Computed values

- underdense amorphous InGaZnO4 of density 5.24 g/cm³, In atom (bonded to 5 O; 2.48 Å from the defect) at an O vacancy holding one H (charge -1; as H on metal; the missing O was bonded to 2 In and 1 Ga; nearest metals Ga at 1.8 Å, In at 2.2 Å, In at 2.5 Å, Ga at 3.2 Å and In at 3.5 Å): r2SCAN meta-GGA (remark: such values missed their lab check, which had only other elements; a learned potential made the glass; metals trap two of the electrons, and in HSE06 such forms are almost never as stable as charge +1; includes a lasting rearrangement of the glass) ¹¹⁵In C_Q 311 MHz, ηQ 0.41